DFT results

Compound	Symmetry	System	Method	Remark	Result
MgScAu2	Fm-3m	(110) surface, 7.0 Å film	r2SCAN+SOC	-	N(E) within ~0.2 eV of E_F 0.472 states/eV per atom
LaZnHfAs3	P21/m	As_Zn^0, vs. pure elements, 24 atoms/cell	PBEsol	-	defect formation enthalpy ΔH_f 1.79 eV
Pd8SbP2	C2/m	(100) facet, thickness t = 3.5 Å	LDA	-	N(E) within ~0.2 eV of E_F 0.812 states/eV per atom
2H-MoSSe	-	2D sheet, 1-layer slab	SCAN	doubtful: it includes the strain energy of another functional's geometry	enthalpy of formation -0.80 eV/atom
SrY2Te4	Cmcm	(110) facet, thickness t = 8.3 Å	HSE06	-	IP 5.75 eV
Ti5O2	C2/c	(001) surface, 10.7 Å film	PBEsol	-	N(E) within ~0.2 eV of E_F 0.818 states/eV per atom
HfTi5N5	P-1	C_N (site 1 of 3), 1-in-15 replacement	GAM	-	substitutional energy 1.48 eV
Sn3Pt2S10	P-3m1	Sn_i^0, vs. pure elements, 45 atoms/cell	rev-vdW-DF2	doubtful: the cells may differ in a second way, such as a distortion that only some of them made, so their differences needn't come from the stated change	defect formation enthalpy ΔH_f 0.69 eV
V3MoO6	R3	S substituting for O (site 2 of 2), 1 in 24	r2SCAN	doubtful	unit-cell parameter a 5.028 angstrom; c lattice constant 14.41 angstrom; average nearest-neighbor distance at the 4-coordinate dopant site 2.255 angstrom; change in average atomic volume 2.522 %
chalcopyrite CdSnAs2	-	Ag_Cd, 1-in-8 replacement	LDA	doubtful	total magnetic moment per cell 0.027 μB; maximum local spin moment 0.003 μB
Th3P4-type Th3Sb4	-	H_i^0, cell size N_atoms = 28	OFR2	-	calculated E_gap (HOMO-LUMO) 0.000 eV
Co2Fe	I4/mcm	(101) facet, thickness t = 3.4 Å	PBEsol+DMFT	-	highest long-lived on-site d-electron moment in the paramagnetic (PM) phase 2.742 μB; instantaneous d-shell moment (maximum over sites) 2.894 μB
Sr4RuFeO8	Cmmm	-	r2SCAN	-	unit-cell parameter a 5.543 angstrom; b 12.50 angstrom; c lattice constant 5.544 angstrom
Nb3Co	Pm-3n	Vac_Co^0, 32-atom supercell, Nb-rich conditions	PBEsol	-	defect formation enthalpy ΔH_f 3.27 eV
CoCu2Al2	R3m	-	r2SCAN	-	N(E) within ~0.4 eV of E_F 0.450 states/eV per atom; spin polarization near the Fermi level -29.69 %; maximum local spin moment 1.611 μB
Hf3Ti3Ge2Si	P-62m	(10-10) surface, 6.0 Å film	optB88-vdW	doubtful: it includes the strain energy of another functional's geometry	surface formation energy 2.32 J m⁻²
ZrRuIn	Cmcm	-	PBEsol	-	enthalpy of formation -0.37 eV/atom
YbPdBi	F-43m	Yb_i^0, vs. pure elements, 24 atoms/cell	MS-PBEl	doubtful: it includes the strain energy of another functional's geometry	defect formation enthalpy ΔH_f -1.41 eV
half-Heusler LiGaSi	-	(110) facet, thickness t = 16.4 Å	HISS	-	electron affinity (EA) 4.12 eV
Ca2AgGa3Al4	C222	Ge substituting for Ga (4-fold site), 1 in 9	r2SCAN	-	substitutional energy 0.23 eV
D019 Fe3Ga	P63/mmc	Pt substituting for Fe, 16.7% Pt	LDA	-	N(E) within ~0.4 eV of E_F 0.898 states/eV per atom; spin polarization near the Fermi level -13.88 %; total magnetic moment per cell 10.7 μB; maximum local spin moment 2.179 μB
La3Ru	Pnma	Cu substituting for Ru, 1 in 8	r2SCAN	-	N(E) within ~0.4 eV of E_F 1.100 states/eV per atom
LaHf2Zn9	R-3m	Vac_Hf^0, vs. pure elements, 36 atoms/cell	PET-OMat-S (machine-learned potential)	-	defect formation enthalpy ΔH_f 1.98 eV
HfSn4SSe9	-	As_Se (site 2 of 9) in a sheet, 1-in-18 replacement	AM05	doubtful	vacuum work function 5.75 eV
LaScTiIr2	I-4m2	Lu_Sc, 1-in-5 replacement	PBEsol	-	substitutional energy 0.42 eV
NbOCl2Br	C2	Se_Br, 1-in-6 replacement	DD-r2SCANH	doubtful	calculated largest spacing between adjacent energy levels near the Fermi level 2.512 eV
TaWGe	P31m	-	rev-vdW-DF2	-	N(E) within ~0.4 eV of E_F 0.422 states/eV per atom
Pt5Au	P4/mmm	Ni_Pt (site 3 of 3), 5% Ni-doped	PBEsol	doubtful	N(E) within ~0.4 eV of E_F 1.322 states/eV per atom
TiHf4NbC6	P3m1	W substituting for Hf (site 1 of 4), 1 in 16	HSE06	doubtful	substitutional energy 1.87 eV
wurtzite ZnS	P63mc	Cr_Zn, 1-in-18 replacement	r2SCAN+rVV10	-	total magnetic moment per cell 4 μB; maximum local spin moment 3.467 μB
La2Zn3Al6	P31m	Hf_La, 1-in-6 replacement	rev-vdW-DF2	-	N(E) within ~0.4 eV of E_F 0.268 states/eV per atom
TaNi6Cu5	P2/m	(001) facet, thickness t = 12.2 Å	HSE06	-	vacuum work function 4.63 eV